Stillinger-Weber (force field) gives CdZnSeTe (space group R3m) (-3.6% biaxial strain in the (10-10) plane, other dimensions held) a lowest Γ-point phonon frequency excluding acoustic modes (imaginary reported as negative) of 69.55 cm-1.
PET-OMat-S (machine-learned potential) gives θ-Ga2Cu ((001) biaxial strain, ε_∥ = +4.5%, ε_⊥ = 0) a lowest Γ-point phonon frequency excluding acoustic modes (imaginary reported as negative) of 47.73 cm-1.
PBEsol predicts that the Sr-Al compound SrAl4 (space group I4/mmm) has a lowest Γ-point phonon frequency excluding acoustic modes (imaginary reported as negative) of 65.62 cm-1.
PBEsol predicts that In3BP4 (space group P-43m) has a lowest Γ-point phonon frequency excluding acoustic modes (imaginary reported as negative) of 69.76 cm-1 and a double refraction (n_e − n_o) of 0.000.
PBE gives the V-Mn-Co-Al compound VMnCoAl (space group F-43m) (using the NbMnCoAl cell parameters) a lowest Γ-point phonon frequency excluding acoustic modes (imaginary reported as negative) of 168.7 cm-1.
PBE gives ordered Ga0.5Al0.5As0.5Sb0.5 (space group R3m) ((0001) biaxial strain, ε_∥ = +1.6%, ε_⊥ = 0) a lowest Γ-point phonon frequency excluding acoustic modes (imaginary reported as negative) of 57.13 cm-1.
Vashishta (force field) gives high cristobalite (silica) (-1.2% [111] uniaxial strain) a lowest Γ-point phonon frequency excluding acoustic modes (imaginary reported as negative) of -160.9 cm-1.
PBEsol gives GeSi2O6 (space group C2) a lowest Γ-point phonon frequency excluding acoustic modes (imaginary reported as negative) of 119.5 cm-1.
SevenNet-0 (machine-learned potential) predicts that HgMgHF3 (space group Cmcm) has a lowest Γ-point phonon frequency excluding acoustic modes (imaginary reported as negative) of -30.26 cm-1.
r2SCAN predicts that CuAlTi2O6 (copper aluminum titanium oxide) (space group R3) (-0.75% isotropic strain within the (0001) plane) has a lowest Γ-point phonon frequency excluding acoustic modes (imaginary reported as negative) of 89.87 cm-1.
PW91 gives wurtzite gallium arsenide a lowest Γ-point phonon frequency excluding acoustic modes (imaginary reported as negative) of 55.88 cm-1.
GFN1-xTB (tight binding) predicts that GeSi3 (space group P3m1) (-2.4% biaxial strain in the (0001) plane) has a lowest Γ-point phonon frequency excluding acoustic modes (imaginary reported as negative) of 73.82 cm-1.
SevenNet-l3i5 (machine-learned potential) predicts that TaWC2 (space group P4/mmm) (-1.2% biaxial strain in the (001) plane) has a lowest Γ-point phonon frequency excluding acoustic modes (imaginary reported as negative) of -85.35 cm-1.
PBE gives a freestanding sheet of HfSTe (+2.4% in-plane biaxial strain) a lowest Γ-point phonon frequency excluding acoustic modes (imaginary reported as negative) of 86.37 cm-1.
PBE predicts that NbLi2PO6 (space group R3) has a lowest Γ-point phonon frequency excluding acoustic modes (imaginary reported as negative) of 177.1 cm-1, an orientationally averaged electronic relative permittivity ε_r,∞ of 4.147, a mean long-wavelength refractive index of 2.037 and a double refraction (n_e − n_o) of -0.376.
LDA predicts that Ga2CO (space group P-6m2) has a lowest Γ-point phonon frequency excluding acoustic modes (imaginary reported as negative) of 59.78 cm-1.
SevenNet-0 (machine-learned potential) gives AuBO2 (space group P3m1) a lowest Γ-point phonon frequency excluding acoustic modes (imaginary reported as negative) of -47.78 cm-1.
PBEsol predicts that magnesium metavanadate (space group C2/m) has a lowest Γ-point phonon frequency excluding acoustic modes (imaginary reported as negative) of 93.49 cm-1, an orientationally averaged electronic relative permittivity ε_r,∞ of 4.119 and a mean long-wavelength refractive index of 2.030.
MEAM (force field) gives hcp iridium (space group P63/mmc) (-3% isotropic strain within the (0001) plane) a lowest Γ-point phonon frequency excluding acoustic modes (imaginary reported as negative) of 141.5 cm-1.
PBE gives MgZnO2 (space group P-4m2) (+1.2% biaxial strain in the (100) plane) a lowest Γ-point phonon frequency excluding acoustic modes (imaginary reported as negative) of 178.0 cm-1.
PBE predicts that Cd3S2Te (space group P3m1) ((0001) biaxial strain, ε_∥ = -3%, ε_⊥ = 0) has a lowest Γ-point phonon frequency excluding acoustic modes (imaginary reported as negative) of 18.83 cm-1.
PBE+D3(BJ) gives BiPSeTe2 (space group R3m) a lowest Γ-point phonon frequency excluding acoustic modes (imaginary reported as negative) of 48.19 cm-1.
PBEsol gives TiSiC2 (space group P3m1) a lowest Γ-point phonon frequency excluding acoustic modes (imaginary reported as negative) of 91.56 cm-1, an orientationally averaged electronic relative permittivity ε_r,∞ of 12.87 and a mean long-wavelength refractive index of 3.587.
PBEsol gives In3Ga2AlP6 (space group P3m1) a lowest Γ-point phonon frequency excluding acoustic modes (imaginary reported as negative) of 36.87 cm-1.
PET-OMAD-S (machine-learned potential) predicts that Mo2Re2ZnAl (space group Cm) has a lowest Γ-point phonon frequency excluding acoustic modes (imaginary reported as negative) of 94.62 cm-1.
LDA predicts that Al2PAs (space group P-4m2) has a lowest Γ-point phonon frequency excluding acoustic modes (imaginary reported as negative) of 118.8 cm-1.
r2SCAN predicts that WSi3C4 (space group P3m1) has a lowest Γ-point phonon frequency excluding acoustic modes (imaginary reported as negative) of 62.18 cm-1.
PET-OMat-S (machine-learned potential) gives Ba3Mo2O7 (barium molybdenum oxide) (space group I4/mmm) a lowest Γ-point phonon frequency excluding acoustic modes (imaginary reported as negative) of 70.50 cm-1.
PET-OMAD-S (machine-learned potential) predicts that Al2GaNP2 (space group Imm2) has a lowest Γ-point phonon frequency excluding acoustic modes (imaginary reported as negative) of 130.6 cm-1.
PBEsol predicts that ordered ScIn0.5Ga0.5O3 (space group R3) has a lowest Γ-point phonon frequency excluding acoustic modes (imaginary reported as negative) of 161.3 cm-1, an orientationally averaged electronic relative permittivity ε_r,∞ of 4.727, a mean long-wavelength refractive index of 2.174 and a double refraction (n_e − n_o) of -0.074.
EAM (force field) predicts that Fe2PtPdNi8 (space group P2/m) has a lowest Γ-point phonon frequency excluding acoustic modes (imaginary reported as negative) of 61.86 cm-1.
SevenNet-0 (machine-learned potential) predicts that Mg2ZnO3 (space group I4/mmm) (-0.8% uniaxial strain along [100]) has a lowest Γ-point phonon frequency excluding acoustic modes (imaginary reported as negative) of 152.6 cm-1.